Simulation summary

According to PBEsol+D3(BJ), Al₂SnI₄Br₂ [P1] (remark: doubtful: it includes the strain energy of another functional's geometry) has an energy of mixing from Al2SnI6 and Al2SnBr6 in the R3 structure of 7.452 meV/atom.